DFT results

copper in Fm-3m, Mo_Cu-H_i pair, supercell of 108 sites, pair distance 4.04 Å, 1 shared host neighbour, H with 6 neighbouring Cu; r2SCAN meta-GGA; relaxation volume difference ΔΩ_rel (pair minus sum of isolated defects) 0.3 Å3; largest displacement among the host lattice atoms 0.06 Å; Mo Bader charge 0.55 e; d_min(Mo-Cu) 2.56 Å; distance of the molybdenum atom from its nominal lattice position 0.02 Å; H Bader charge -0.29 e